Simulation summary

HISS gives a peroxide defect formed by hole self-trapping (charge state +2) in amorphous In-Ga-Zn-O (In:Ga:Zn = 1:1:2) (localized within a few Å of an O site at the valence band maximum, originally coordinated by two Zn (1.82, 1.91 Å) and one In (2.14 Å), Fermi level at the CBM, referenced to the pristine film) (remark: a learned potential made the glass; not checked against measurements, and a related check on crystals missed; one site in one model) an energy required to form the defect in charge state +2 of 4.55 eV. ωB97M-V//ωB97X-D3(BJ) gives the gas-phase dissociation Ti(OiPr)3 → Ti(OiPr)2 + OiPr (remark: not checked against measurements) a ΔE_diss(0 K) of 4.66 eV. HSE06+rVV10 on r2SCAN+rVV10 geometries gives single Ga atom on free-standing monolayer 1H-MoS2 with one S of the top layer substituted by O (remark: not checked against measurements) a crossing barrier from the upper face to the lower face, with the landed adatom as initial state of 5.17 eV and a through-layer migration barrier for an atom landing on the lower face, relative to its landing site of 4.72 eV. DD-PBE0 on HSE06 geometries gives the point defect Zn_Al in corundum (Al2O3) (charge 0, spin 1/2, about C1 symmetry, nucleus: Zn with 6 O at 1.92 to 2.12 Å, part of the defect, 2.08 Å from the atom with the most spin) a ⁶⁷Zn quadrupolar coupling constant CQ of 34.5 MHz and a spin density integrated over the atom's Voronoi cell of 0.122 electrons. DFT-r2SCAN gives the point defect Ni_Si in MnP-type NiSi (remark: not checked against measurements) a P_min, lowest principal value of the elastic dipole tensor Pij (P > 0 for expansion) of -5.0 eV, an intermediate principal elastic dipole component (sign convention: positive = expansive) of -3.5 eV and a largest principal value of the elastic dipole tensor (positive for lattice expansion) of 2.4 eV. DLPNO-CCSD(T)/CBS//B3LYP-D4 plus ωB97M-V/SMD solvation gives the reaction of the F⁻ anion with the silicon nitride model compound Si(OH)2F-NHSiH3 to break the Si–N bond under aqueous conditions (associative attack at 1 molar etchant, with 3 more water molecules included explicitly) (remark: this method missed its lab check; in ωB97M-V/SMD it lies below a neighboring minimum, so is no barrier from that side) a ΔG‡ for H transfer via TS3 measured from the separated reactants at 25 °C of 53.1 kJ mol⁻¹ and a ΔG(isolated reactants → Si–N cleavage TS4) at 25 °C of 32.7 kJ mol⁻¹. r2SCAN+rVV10 predicts that a Pca2_1 HfO2 (110) slab in vacuum (8 cation layers) (polarization axis c, -3% applied biaxial strain, adsorbate-free) (remark: not checked against measurements; it may have no barrier to the lower form; only metastable) has a surface excess stress parallel to the cell edge of length 4.89 Å (positive values indicate tension) of -3.70 N/m, a surface stress perpendicular to the 4.89 Å cell edge (tensile positive) of 0.95 N/m and an absolute shear surface stress along the 4.89 Å lattice vector of 0.01 N/m. DFT (LDA) predicts that t-Hf0.5Zr0.5O2 (space group P42/nmc) co-doped with 6.25% Al and 3.12% Ge on cation sites plus 1.56% compensating V_O per O site (zero stress, one Zr15Hf14Al2GeO63 special quasirandom structure (SQS)) (remark: the same calculation in r2SCAN+rVV10 missed its lab check; the tetragonal cell is distorted, and is tetragonal only on average) has an energy relative to the polar orthorhombic Pca2_1 phase of -22.0 meV per formula unit. r2SCAN+rVV10 gives the reaction La-O + H2O → La-OH + H-O of one molecule with one La-O bond in amorphous LaAlO3 (at one 2.5 Å bond picked for a low transition state, with the attacked La bonded to 6 O, and the leaving O to 1 Al and 3 La at angles of 91°, 111° and 141° to the bond, with the molecule beside it, before it reacts) (remark: a learned potential made the glass; other bonds change too) a distance of the departing oxygen atom from the attacked lanthanum atom of 2.99 angstrom, a La(attacked)–O(molecule) distance of 2.52 angstrom, an O–H distance (O from the molecule, H the transferred atom) of 1.01 angstrom and an internuclear distance r from the migrating H to the leaving-group O of 1.69 angstrom. r2SCAN on r2SCAN+rVV10 geometries gives a surface Zr atom (bonded to 6 O, and to O of the adsorbate; 1.3 Å below the adsorbate-free surface's top heavy atom; one of 2 alike) beside reacted acetylacetone (enol) (split into C5H7O2 (on Zr) and H (on O)) on pristine (-111) facet of m-ZrO2 (0.75 nm⁻² coverage) (remark: other products may be lower) a ground-state QTAIM charge of Zr of 2.67 e, a Q_Bader of Zr (final state, incl. core-hole charge) of 2.71 e and a max–min spread in initial-state Zr 3d5/2 chemical shifts among like atoms of 0.08 eV. r2SCAN on HSE06 geometries gives the V_O–P_Si center in quartz (SiO2) (P3221) (q = 0, S = 1/2, approximately C1 symmetry) a summed spin population Σρ(O) of 0.29 electrons, a summed spin population Σρ(P) of 0.28 electrons and a summed spin population Σρ(Si) of 0.43 electrons. r2SCAN+rVV10 predicts that Sc-doped, O-deficient tetragonal Hf0.5Zr0.5O2 (P42/nmc) with Sc on 6.25% of cation sites and compensating vacancies on 1.56% of O sites (lattice-matched to the polar phase's (111) plane under -2% biaxial strain, own minimum-energy orientation, cation disorder from a single Hf15Zr15Sc2O63 SQS) (remark: the tetragonal cell is distorted, and is tetragonal only on average) has a V/N_cation of 33.32 Å³ and a σ∥ (mean in-plane stress, tensile positive) of -1.6 GPa. transition-state theory on optB88-vdW//r2SCAN+rVV10 predicts that the reaction Ru(EtCp)2 → C14H17Ru* + H* (by C-H scission; Ru(EtCp)2 = bis(ethylcyclopentadienyl)ruthenium) at a full inhibitor layer of butylamine (bound by BuNH2 → C4H10N* + ½ H2; 6.1 per nm²) on Cu (111), bare (10 Pa gas pressure, 1.48 nm² cell) (remark: not checked against measurements; a surface atom is drawn up, over an unknown barrier; an inhibitor lifts off the surface, over an unknown barrier; from a constrained structure, not a true saddle; includes a rearrangement of the surface; with estimated vibrations) has an Arrhenius activation energy at 250 °C, relative to the adsorbed state of 2.69 eV, a log10 of the first-order rate constant for reaction of the adsorbed species, in s⁻¹, at 250 °C of -12.0 and a log10 of the reaction probability at 250 °C of -26.1. DFT-r2SCAN predicts that the (103)-twin boundary in the C54 form of TiSi2 (lattice parameters labelled so that a < b < c) (remark: not checked against measurements) has a separation work of 3.26 J m⁻². rev-vdW-DF2 with HSE06 band edges predicts that the point defect Si_O in ordered Hf0.5Zr0.5O2 (P21) (ordered alloy, Wyckoff position 2a, neighbors: 2 Zr + 1 Hf + 1 O, mean distance 2.21 Å, elemental reservoirs) (remark: an unsure finite-size correction; not checked against measurements) has a defect formation energy at mid-gap of 6.69 eV and an energetically most favorable charge state, Fermi level halfway between VBM and CBM of 6 e. DFT-r2SCAN predicts that an In atom (bonded to 5 O at 2.04 to 2.38 Å) in a-InGaZnO4 model prepared by cooling at 270 K/ps (quenched sample no. 5, free of defects) (remark: such values missed their lab check, which had only other elements; a learned potential made the glass) has a ¹¹⁵In quadrupole coupling C_Q (eQV_zz/h) of 258 MHz and a ηQ of 0.27. r2SCAN+rVV10 gives a bilayer of WSSe (Se-W-S from the bottom) on MoSSe (Se-Mo-S from the bottom) in AbA CaC stacking (sites labeled bottom to top, uppercase for anions and lowercase for cations, strained to the same lattice parameter) (remark: not checked against measurements) a zone-center VBM energy with the top-side vacuum level set to zero of -5.896 eV, a layer-resolved VBM weight (layer 1, numbered bottom to top) of 17 %, a layer-resolved VBM weight (layer 2, numbered bottom to top) of 83 %, a CBM energy at the K point referenced to the top-surface vacuum level of -5.126 eV, a CBM weight on layer 1 from the bottom of 100 % and a CBM weight on layer 2 from the bottom of 0.00 %. HSE06-D3(BJ)//r2SCAN+rVV10 gives the reaction H(g) + Cl* → HCl(g) (abstraction by a radical) at a surface Si atom on Cl-covered Si(111) (1.15 nm² simulation cell) (remark: not checked against measurements) an E_ads before reaction (negative = bound) of -0.02 eV, an E_rxn (separated products vs. separated reactants) of -0.37 eV, a product-complex energy relative to the separated reactants (products adsorbed, not yet desorbed) of -0.65 eV and a product desorption energy of 0.29 eV. DFT-r2SCAN predicts that interstitial H near the interface of amorphous Al2O3 on β-Ga2O3(-201) (0.0 Å into the β-Ga2O3 from interface 2, bonded to 1 O at charge +1, bonded to 1 Ga at charge -1) (remark: one site in one model; the H stays a proton, with its electrons on the stack's own atoms; its depth differs with its charge; the same calculation in HSE06 missed its lab check) has an effective electron correlation energy, U_eff, of the defect in charge state 0 of -2.20 eV. r2SCAN+rVV10 gives the reaction C5H13O3Si* + H2 → C5H14O3Si + H* at a full inhibitor layer of trimethoxy(propyl)silane (bound by Si(nPr)(OMe)3 + H* → SiC5H13O2* + CH4O; 1.6 per nm²) on amorphous Ta2O5 with 4.7 OH per nm² (1.27 nm² cell) (remark: one patch of a glass that a learned potential made; the slab has a lower form) a length of the new H-Ta bond in the product of 1.83 angstrom. detailed balance with unit sticking on optB88-vdW//rev-vdW-DF2 predicts that EtCpH adsorbed on Co(0001) (EtCpH: 1-ethylcyclopentadiene) (remark: the same calculation in rev-vdW-DF2 missed its lab check on binding energies) has a log10 of the rate constant for desorption in s⁻¹ at 200 °C of 1.0, a log10 of the rate constant for desorption in s⁻¹ at 300 °C of 4.0 and a log10 of the rate constant for desorption in s⁻¹ at 400 °C of 6.1. RPBE//r2SCAN+rVV10 gives the removal of one surface atom as H2O(g) on fluorinated wurtzite ZnO(0001), with 5.6 bridging F per nm², after adsorbing 7.4 HF per nm² (1.08 nm² cell) (remark: not checked against measurements; a rebuilt layer, which a real surface needn't reach; an upper bound; the polar slab has an unscreened field) an energy of removal at the most favourable site found, using surface ligands where any are needed of 0.23 eV. B2GP-PLYP-D3(BJ)//ωB97X-D3(BJ) predicts that the gas-phase dissociation WF5(OtBu) → WF5 + OtBu (remark: not checked against measurements) has a ΔE_diss(0 K) of 4.37 eV. RPBE//rev-vdW-DF2 predicts that the dissociation of adsorbed Zn(N(CH3)2) into Zn* and N(CH3)2* on W(110) (remark: this method puts whole depositions too far uphill) has a surface reaction energy ΔE, each adsorbate in its own cell of -0.38 eV. B2GP-PLYP-D3(BJ)//ωB97X-D3(BJ) predicts that the gas-phase dissociative ionization e⁻ + AlMe2(O2CH) → AlMe2⁺ + O2CH + 2 e⁻ (remark: not checked against measurements) has a minimum energy thermochemically required for the reaction at 0 K of 12.24 eV. rev-vdW-DF2 gives the reaction CH2C(CH)CH* → CH2C(C)CH* + H* on Ru/Si-terminated CsCl-type RuSi(110) (remark: not checked against measurements) a surface reaction energy ΔE, each adsorbate in its own cell of 0.33 eV. r2SCAN+rVV10//PBE0-D3(BJ) predicts that the gas-phase reaction Ir(acac)3 → Ir(acac)2(CH3) + CH3C(O)CHCO (acac: acetylacetonate) (remark: not checked against measurements) has a ΔH_rxn at 298 K of 227.4 kJ mol⁻¹. DFT-r2SCAN predicts that an O atom (bonded to 4 In; 2.96 Å from the defect) at interstitial H (charge -1; as a hydroxyl; nearest metals Ga at 2.3 Å, In at 2.4 Å, Zn at 2.7 Å, In at 2.7 Å and Zn at 2.8 Å) in amorphous oxide with a metal composition of In:Ga:Zn = 2:1:2 (remark: not checked against measurements; a learned potential made the glass; it may ionize in a larger cell; metals trap two of the electrons, and in HSE06 such forms are almost never as stable as charge +1; without the cell's charged background, about 0.2 eV higher per unit of positive charge; with the core hole its sign may differ) has an O 1s BE shift (initial state only) vs. mean O BE of the defect-free film of 0.48 eV and an O 1s BE shift (initial state only, same atom, defective minus pristine) of -0.18 eV. ωB97M-V without VV10//ωB97X-D3(BJ) gives gaseous BMe2(OMe) (name: methoxydimethylborane) a magnitude of the dipole moment of 1.36 D. r2SCAN-D4/SMD//B3LYP-D4 predicts that the aqueous Si(OH)3-CH2CH2SiH3 + OH⁻ reaction (Si-C bond broken, SiC or SiCO cluster model) (associative attack at 1 molar etchant, with 3 more water molecules included explicitly) (remark: this method missed its lab check) has a ΔG‡ at 25 °C (maximum rise in G from the reactants or any prior minimum) of 142.4 kJ mol⁻¹ and a log10 of the pseudo-first-order Eyring rate constant per bond in s⁻¹ at 25 °C and 1 mol/L etchant of -12.1. transition-state theory on optB88-vdW//r2SCAN+rVV10 gives the reaction O-H* + Ta(NMe2)5 → O-Ta(NMe2)4* + HNMe2 (Ta(NMe2)5 = pentakis(dimethylamido)tantalum) on O-covered TiN(111) (1 ML O in the sites the next N layer would occupy), 1/3 of the O carrying H (10 Pa gas pressure, 0.93 nm² cell) (remark: r2SCAN+rVV10 missed its lab check on sticking probabilities; crowded by its periodic images; from a constrained structure, not a true saddle; with estimated vibrations) a log10 of the site-normalized net reaction rate in s⁻¹ at 150 °C, with competing channels neglected of -8.5, a log10 of the site-normalized net reaction rate in s⁻¹ at 250 °C, with competing channels neglected of -7.9, a log10 of the site-normalized net reaction rate in s⁻¹ at 350 °C, with competing channels neglected of -7.6 and a log10 of the site-normalized net reaction rate in s⁻¹ at 450 °C, with competing channels neglected of -7.3. DFT-r2SCAN gives In-substituted 3C-SiC (F-43m) at a doping level of 3.0×10²¹ atoms/cm³ (6.25% of Si lattice positions) (non-SOC calculation, ordered array of neutral impurities, host at its undoped r2SCAN lattice constants) (remark: the same calculation in HSE06 missed its lab check) a calculated doping-induced change in the separation of the host-like conduction and valence band edges of -0.035 eV.